First-principles data

We ran vdW-DF-cx on AgIn2PSe2 (I-4m2) and found that its ΔE_f is -0.28 eV per atom. We ran PET-OMat-S (machine-learned potential) on SrY2S3 (P-3m1) (initial space group P-3m1, form 1) and found that its ΔE_f is -2.05 eV per atom. When Zn3SeTe2 (C2/c) is calculated with DFT (PBEsol), the ΔE_f is -0.23 eV per atom. When Ca2Ni4AgSn3 (P-4m2) is calculated with DFT (PBEsol), the ΔE_f is -0.33 eV per atom. We ran r2SCAN meta-GGA on HfGeW2Si2 (Amm2) and found that its ΔE_f is 0.10 eV per atom. We ran PET-OMat-S (machine-learned potential) on MoP (P6_3/mmc) and found that its ΔE_f is -0.59 eV per atom. When La9Co2Sn3 (P-3m1) is calculated with BLYP (remark: doubtful: it includes the strain energy of another functional's geometry), the ΔE_f is -0.39 eV per atom. When Ti2V3Fe (R-3m) is calculated with SevenNet-0 (machine-learned potential), the ΔE_f is -0.16 eV per atom.